When interstitial F (1.7 Å into the amorphous HfO2 from the electrode's outer plane; nearest its centre are F at 0.0 Å, Ti at 2.0 Å and Hf at 2.1 Å) in a stack of amorphous HfO2 layer between (001)-oriented TiN electrodes is calculated with PBEsol on r2SCAN geometries (remark: atoms' shifts narrowly missed their lab check; one small model of the interface; the stack has a lower, rebuilt form; includes a wider rearrangement of the stack; atoms move off their sites), the initial-state Ti 2p binding-energy shift caused by the defect (one atom 2.0 Å from the defect's centre) is -0.13 eV, the initial-state Hf 4f binding-energy shift caused by the defect (one atom 2.1 Å from the defect's centre) is 0.71 eV, the initial-state O 1s binding-energy shift caused by the defect (one atom 2.2 Å from the defect's centre) is -0.55 eV, the initial-state Hf 4f binding-energy shift caused by the defect (one atom 2.2 Å from the defect's centre) is 0.98 eV, the initial-state N 1s binding-energy shift caused by the defect (one atom 2.5 Å from the defect's centre) is -0.15 eV and the initial-state O 1s binding-energy shift caused by the defect (one atom 2.6 Å from the defect's centre) is 0.02 eV.